magnesium palladium antimonide Mg2Pd3Sb2 [R3m] | DFT-r2SCAN | CIELAB lightness L*: 65 | CIELAB red-green coordinate a*: -8 | b* value: -12 | chroma (C*ab): 14
Ca2Au3In [Imm2] | DFT-r2SCAN | CIELAB lightness L*: 78 | CIELAB red-green coordinate a*: 3 | b* value: 5 | chroma (C*ab): 6
Y3InN2 [P63/mmc] | DFT-r2SCAN | CIELAB lightness L*: 74 | CIELAB red-green coordinate a*: 2 | b* value: 24 | chroma (C*ab): 24
Ca-Pt-Ga compound Ca2Pt3Ga [R-3m] | DFT-r2SCAN | CIELAB lightness L*: 84 | CIELAB red-green coordinate a*: 0.00 | b* value: 11 | chroma (C*ab): 11
Lu-Ni-Al compound Lu2Ni2Al [Immm] | DFT-r2SCAN | CIELAB lightness L*: 78 | CIELAB red-green coordinate a*: 1 | b* value: 2 | chroma (C*ab): 3
Zr-Zn compound ZrZn5 [Cmmm] | DFT-r2SCAN | CIELAB lightness L*: 76 | CIELAB red-green coordinate a*: 3 | b* value: 1 | chroma (C*ab): 3
V2CSe2 [R-3m] | r2SCAN+rVV10 | CIELAB lightness L*: 74 | CIELAB red-green coordinate a*: -3 | b* value: 0.00 | chroma (C*ab): 3
Ti-V-Pd compound Ti2V2Pd [I4/mmm] | DFT-r2SCAN | CIELAB lightness L*: 82 | CIELAB red-green coordinate a*: 0.00 | b* value: 11 | chroma (C*ab): 11